Simulation summary

With Boltzmann equation in PET-MAD, on a structure that the potential relaxed and DFT didn't, with Zn's mass set to 112.4, we obtain for ordered Cd0.8Zn0.2Te (space group I-4, No. 82) (temperature: 300, mass of: Zn, mass: 112.4) a share of the lattice thermal conductivity that is tunnelling between modes at 300 K by the Boltzmann equation in a learned potential, with one element's mass changed of 2.61 %, a share of the heat-carrying phonons' scattering that is by four-phonon collisions at 300 K by the Boltzmann equation in a learned potential, with one element's mass changed of 27.0 %, a free path beyond which half of the heat is carried at 300 K by the Boltzmann equation in a learned potential, with one element's mass changed of 177.0 nm, a lattice thermal conductivity along a at 300 K by the Boltzmann equation in a learned potential, with one element's mass changed of 5.19 W/(m K), a lattice thermal conductivity along b at 300 K by the Boltzmann equation in a learned potential, with one element's mass changed of 5.19 W/(m K) and a lattice thermal conductivity along c at 300 K by the Boltzmann equation in a learned potential, with one element's mass changed of 4.79 W/(m K). With Boltzmann equation in PET-OMat, on a structure that the potential relaxed and DFT didn't, with Li's mass set to 63.5, we obtain for LiMnVO4 (lithium manganese vanadium oxide) (space group Cmcm, No. 63) (temperature: 300, mass of: Li, mass: 63.5) a share of the lattice thermal conductivity that is tunnelling between modes at 300 K by the Boltzmann equation in a learned potential, with one element's mass changed of 14.45 %, a share of the heat-carrying phonons' scattering that is by four-phonon collisions at 300 K by the Boltzmann equation in a learned potential, with one element's mass changed of 12.4 %, a free path beyond which half of the heat is carried at 300 K by the Boltzmann equation in a learned potential, with one element's mass changed of 14.0 nm, a lattice thermal conductivity along a at 300 K by the Boltzmann equation in a learned potential, with one element's mass changed of 2.10 W/(m K), a lattice thermal conductivity along b at 300 K by the Boltzmann equation in a learned potential, with one element's mass changed of 3.05 W/(m K) and a lattice thermal conductivity along c at 300 K by the Boltzmann equation in a learned potential, with one element's mass changed of 3.27 W/(m K). Calculations on ordered In1.5Ga0.5O3 (space group Ia-3, No. 206) (temperature: 300, mass of: Ga, mass: 50.9) with Boltzmann equation in PET-MAD, on a structure that the potential relaxed and DFT didn't, with Ga's mass set to 50.9 yield a share of the lattice thermal conductivity that is tunnelling between modes at 300 K by the Boltzmann equation in a learned potential, with one element's mass changed of 12.24 %, a share of the heat-carrying phonons' scattering that is by four-phonon collisions at 300 K by the Boltzmann equation in a learned potential, with one element's mass changed of 2.8 %, a free path beyond which half of the heat is carried at 300 K by the Boltzmann equation in a learned potential, with one element's mass changed of 73.5 nm, a lattice thermal conductivity along a at 300 K by the Boltzmann equation in a learned potential, with one element's mass changed of 7.63 W/(m K), a lattice thermal conductivity along b at 300 K by the Boltzmann equation in a learned potential, with one element's mass changed of 7.63 W/(m K) and a lattice thermal conductivity along c at 300 K by the Boltzmann equation in a learned potential, with one element's mass changed of 7.63 W/(m K). Calculations on ZnTeO4 (space group P2/c, No. 13) (temperature: 300, grain: 20, mass of: Zn, mass: 127.6) with Boltzmann equation in PET-MAD, on a structure that the potential relaxed and DFT didn't, with Zn's mass set to 127.6 yield a share of the lattice thermal conductivity that is tunnelling between modes at 300 K by the Boltzmann equation in a learned potential, with one element's mass changed of 3.92 %, a share of the heat-carrying phonons' scattering that is by four-phonon collisions at 300 K by the Boltzmann equation in a learned potential, with one element's mass changed of 7.3 %, a free path beyond which half of the heat is carried at 300 K by the Boltzmann equation in a learned potential, with one element's mass changed of 21.9 nm, a lattice thermal conductivity along a at 300 K by the Boltzmann equation in a learned potential, with one element's mass changed of 5.81 W/(m K), a lattice thermal conductivity along b at 300 K by the Boltzmann equation in a learned potential, with one element's mass changed of 4.31 W/(m K) and a lattice thermal conductivity along c at 300 K by the Boltzmann equation in a learned potential, with one element's mass changed of 5.65 W/(m K).